Task: estimate the r²SCAN result for Zr2TaNbNi4Ge8 (space group I4mm) (remark: doubtful: the cells may be in different spin or electronic states, so their differences needn't come from the stated change).
Answer: energy of mixing from ZrNbNi2Ge4 and ZrTaNi2Ge4 in the P4mm structure 5.352 meV/atom